DFT results

r²SCAN with HSE06 band edges predicts that a native oxygen interstitial (O_i) in benitoite-type MgKP3O9 (remark: further charges may be stable) has a zero phonon line (electron capture at charge -1) of 3.24 eV, a relaxation energy (electron capture at charge -1) of 1.60 eV, a mean phonon energy (electron capture at charge -1) of 91 meV, a lower bound on the Huang Rhys factor (electron capture at charge -1) of 17.5, a classical barrier to nonradiative capture (electron capture at charge -1) of 0.42 eV and an emission peak if radiative (electron capture at charge -1) of 1.64 eV.
r²SCAN with HSE06 band edges gives oxygen-site chlorine (Cl_O) in Nb2Mg3O8 (space group Cmce, #64) (Wyckoff site 8f, x = 0, y = 0.0, z = 0.24) (remark: further charges may be stable) a zero phonon line (hole capture at charge 0) of 4.75 eV, a relaxation energy (hole capture at charge 0) of 0.79 eV, a mean phonon energy (hole capture at charge 0) of 84 meV, a lower bound on the Huang Rhys factor (hole capture at charge 0) of 9.4, a classical barrier to nonradiative capture (hole capture at charge 0) of 4.95 eV and an emission peak if radiative (hole capture at charge 0) of 3.96 eV.
r²SCAN with HSE06 band edges gives a scandium-on-silicon antisite (Sc_Si) in thortveitite (scandium pyrosilicate) a zero phonon line (electron capture at charge 0) of 5.12 eV, a relaxation energy (electron capture at charge 0) of 0.97 eV, a mean phonon energy (electron capture at charge 0) of 71 meV, a lower bound on the Huang Rhys factor (electron capture at charge 0) of 13.7, a classical barrier to nonradiative capture (electron capture at charge 0) of 4.44 eV and an emission peak if radiative (electron capture at charge 0) of 4.15 eV.
r²SCAN+rVV10 with HSE06 band edges gives chlorine-site sulfur (S_Cl) in C13H11ClCuN3 (space group Cmc21, #36) (remark: further charges may be stable) a zero phonon line (hole capture at charge -1) of 1.71 eV, a relaxation energy (hole capture at charge -1) of 0.23 eV, a mean phonon energy (hole capture at charge -1) of 80 meV, a classical barrier to nonradiative capture (hole capture at charge -1) of 2.45 eV, an emission peak if radiative (hole capture at charge -1) of 1.49 eV and an emission width at 300 K (hole capture at charge -1) of 0.33 eV.
r²SCAN with HSE06 band edges gives silicon-site phosphorus (P_Si) in ZnCu2SiTe3S (space group Cm, #8) a zero phonon line (electron capture at charge +1) of 0.61 eV, a relaxation energy (electron capture at charge +1) of 0.20 eV, a mean phonon energy (electron capture at charge +1) of 23 meV, a lower bound on the Huang Rhys factor (electron capture at charge +1) of 8.9, a classical barrier to nonradiative capture (electron capture at charge +1) of 0.21 eV and an emission peak if radiative (electron capture at charge +1) of 0.41 eV.
r²SCAN with HSE06 band edges gives interstitial O in Sc2In4O9 (space group P-3c1) a zero phonon line (hole capture at charge -2) of 2.43 eV, a relaxation energy (hole capture at charge -2) of 1.11 eV, a mean phonon energy (hole capture at charge -2) of 37 meV, a lower bound on the Huang Rhys factor (hole capture at charge -2) of 30.0, a classical barrier to nonradiative capture (hole capture at charge -2) of 0.39 eV and an emission peak if radiative (hole capture at charge -2) of 1.32 eV.
DD-RSH-CAM gives H on O's site in B-Ta2O5 (space group C2/c) (site 8f at 0.11 0.45 0.97) (remark: further charges may be stable) a zero phonon line (hole capture at charge 0) of 4.87 eV, a relaxation energy (hole capture at charge 0) of 0.90 eV, a mean phonon energy (hole capture at charge 0) of 96 meV, a lower bound on the Huang Rhys factor (hole capture at charge 0) of 9.3, a classical barrier to nonradiative capture (hole capture at charge 0) of 4.38 eV and an emission peak if radiative (hole capture at charge 0) of 3.97 eV.
r²SCAN with HSE06 band edges predicts that the phosphorus vacancy (V_P) in marcasite-type iron diphosphide (space group Pnnm, #58) has a zero phonon line (hole capture at charge 0) of 0.88 eV, a relaxation energy (hole capture at charge 0) of 0.24 eV, a mean phonon energy (hole capture at charge 0) of 25 meV, a lower bound on the Huang Rhys factor (hole capture at charge 0) of 9.5, a classical barrier to nonradiative capture (hole capture at charge 0) of 0.44 eV and an emission peak if radiative (hole capture at charge 0) of 0.64 eV.
HSE06 gives lanthanum-site zirconium (Zr_La) in monoclinic lanthanum dititanate (Wyck. 2a, frac. coords. 0.28 0.1 0.61) a zero phonon line (hole capture at charge 0) of 3.86 eV, a relaxation energy (hole capture at charge 0) of 1.06 eV, a mean phonon energy (hole capture at charge 0) of 77 meV, a lower bound on the Huang Rhys factor (hole capture at charge 0) of 13.8, a classical barrier to nonradiative capture (hole capture at charge 0) of 1.86 eV and an emission peak if radiative (hole capture at charge 0) of 2.80 eV.
r²SCAN with HSE06 band edges predicts that strontium-site lithium (Li_Sr) in Sr2Sc2B4O11 (space group P-1, #2) (remark: further charges may be stable) has a zero phonon line (electron capture at charge 0) of 4.89 eV, a relaxation energy (electron capture at charge 0) of 1.36 eV, a mean phonon energy (electron capture at charge 0) of 88 meV, a classical barrier to nonradiative capture (electron capture at charge 0) of 2.28 eV, an emission peak if radiative (electron capture at charge 0) of 3.53 eV and an emission width at 300 K (electron capture at charge 0) of 0.85 eV.
r²SCAN+rVV10 with HSE06 band edges predicts that Nb on Zr's site in CsKZrS3 (space group C2/c) has a zero phonon line (hole capture at charge 0) of 1.69 eV, a relaxation energy (hole capture at charge 0) of 0.52 eV, a mean phonon energy (hole capture at charge 0) of 37 meV, a lower bound on the Huang Rhys factor (hole capture at charge 0) of 14.1, a classical barrier to nonradiative capture (hole capture at charge 0) of 0.66 eV and an emission peak if radiative (hole capture at charge 0) of 1.17 eV.
r²SCAN with HSE06 band edges predicts that magnesium-site lithium (Li_Mg) in MgBa2C6O6N6 (space group R-3, #148) (remark: further charges may be stable) has a zero phonon line (electron capture at charge 0) of 4.79 eV, a relaxation energy (electron capture at charge 0) of 1.06 eV, a mean phonon energy (electron capture at charge 0) of 118 meV, a classical barrier to nonradiative capture (electron capture at charge 0) of 3.29 eV, an emission peak if radiative (electron capture at charge 0) of 3.73 eV and an emission width at 300 K (electron capture at charge 0) of 0.84 eV.